one-shot HSE06 on r2SCAN+rVV10 orbitals and geometries gives a freestanding (111)-oriented monoclinic ZrO2 (P21/c) thin film with a thickness of 5 cation layers (pristine surface, (1×2) cell) (remark: this method missed its lab check; the k-mesh can miss a band edge) a mean bulk-based ionization potential (IP) of the top and bottom surfaces of 7.93 eV. HSE06 hybrid DFT predicts that interstitial H near Si3N4-covered polar faces of Al0.25Ga0.75N (1.4 Å into the amorphous Si3N4 from interface 1, the metal face, (0001), of Al0.25Ga0.75N against Si3N4, bonded to 1 N at charge +1, bonded to 1 Si at charge -1) (remark: one site in one model; the defect moves or rebonds away from this site) has a net spin magnetic moment in charge state -1 of 0.00 Bohr magnetons, a H–Si bond length, the shortest bond of the H atom, in charge state -1 of 1.483 Å and an IAO partial charge on H (charge state -1) of -0.18 e. r2SCAN meta-GGA gives the rock-salt TiC(001) / bcc W(110) junction (stack order bottom → top, 5:7 coincidence-lattice match, strained by at most 1.8%, twist angle 9° between consecutive crystals' close-packed rows) (remark: an idealized interface) an interlayer spacing (between the lower TiC and the upper W) of 2.15 Å, a min. interfacial d(C-W) (bottom TiC to top W) of 2.11 Å and a min. interfacial d(Ti-W) (bottom TiC to top W) of 2.62 Å. rev-vdW-DF2 gives an adsorbate layer of CHC on Si-terminated RhSi(011) with the MnP structure (axes c > a > b) (supercell area of 1.58 nm²) (remark: the surface itself rearranges; at best metastable in rev-vdW-DF2) a work function Φ at 12.6 nm⁻² of 3.45 eV and a Bader net charge per adsorbed species (mean) at 12.6/nm² of -0.81 e.